Calculated properties

rev-vdW-DF2 gives NH₂ adsorbed on the (110) face of molybdenum with an existing adlayer of 2.3 EtCp/nm² (surface cell area 1.75 nm²) a minimum bond length from adsorbed-species nitrogen to surface molybdenum of 2.14 Å and a d(N–H) in the adsorbate of 1.03 Å.